| crystal | symmetry | system | theory | remark | result |
|---|---|---|---|---|---|
| Mn2CoPd2Ni3 | Pmm2, No. 25 | - | r²SCAN+rVV10 | - | density of states N(E) averaged over approximately E_F ± 0.4 eV 0.605 states/eV per atom; spin polarisation in the vicinity of the Fermi level -45.12 %; largest atomic spin magnetic moment 3.958 Bohr magnetons |
| Ti3GaC | C2/m, No. 12 | titanium-site magnesium (Mg_Ti) (next to 1 C), site fraction 1/18 | r²SCAN+rVV10 | - | density of states N(E) averaged over approximately E_F ± 0.4 eV 0.659 states/eV per atom |
| HfTaN2 | P-3m1 | Ti substituting for Hf, 1 in 9 | r2SCAN | - | density of states N(E) averaged over approximately E_F ± 0.4 eV 0.423 states/eV per atom |
| TaW2CrN4 | P1, No. 1 | - | r2SCAN | - | density of states N(E) averaged over approximately E_F ± 0.4 eV 0.336 states/eV per atom; largest atomic spin magnetic moment 2.619 Bohr magnetons |
| YSi2 | P6/mmm, No. 191 | silicon-site lithium (Li_Si), site fraction 1/16 | HSE06 | - | density of states N(E) averaged over approximately E_F ± 0.4 eV 0.401 states/eV per atom |
| LaNiRuGe2 | I-4m2 | neutral La-on-Ru antisite, 25-atom cell | vdW-DF-C09 | - | density of states N(E) averaged over approximately E_F ± 0.4 eV 0.568 states/eV per atom |
| Ba2Si3 | Cmcm, No. 63 | - | HSE12s | - | density of states N(E) averaged over approximately E_F ± 0.4 eV 0.409 states/eV per atom |
| Ti4MnSe8 | F-43m, No. 216 | - | r2SCAN | - | density of states N(E) averaged over approximately E_F ± 0.4 eV 0.495 states/eV per atom; spin polarisation in the vicinity of the Fermi level 78.06 %; largest atomic spin magnetic moment 4.298 Bohr magnetons |
| Hf2ZrTi3N6 | P3m1, No. 156 | hafnium-site vanadium (site 2 of 2), site fraction 1/8 | HSE06 | doubtful: the average over energy may be far from the value at the Fermi level itself, and can even change the other way | density of states N(E) averaged over approximately E_F ± 0.4 eV 0.249 states/eV per atom |
| HfV8Mo2W | P3m1, No. 156 | - | LDA | - | density of states N(E) averaged over approximately E_F ± 0.4 eV 0.841 states/eV per atom |
| Hf2Nb2C3 | P-1, No. 2 | - | rMS-RPBEl | - | density of states N(E) averaged over approximately E_F ± 0.4 eV 0.313 states/eV per atom |
| In7Te | Fm-3m, No. 225 | neutral indium self-interstitial (In_i), 32 atoms per supercell | optPBE-vdW | - | density of states N(E) averaged over approximately E_F ± 0.4 eV 0.441 states/eV per atom |